RuCu3Al4 (P4/mmm) was studied in r2SCAN, where its B0 equals 156 GPa.